Computed values

- ordered In0.5Ga0.5S, two-dimensional crystal: r2SCAN meta-GGA calculated lowest direct band-gap energy E_dir 2.451 eV